AgZr2Mg2 (No. 139)
functional: DFT-r2SCAN
interstitial electron count per f.u.: 0.13

Zr4RuCu (Cmmm)
functional: DFT-r2SCAN
interstitial electron count per f.u.: 0.31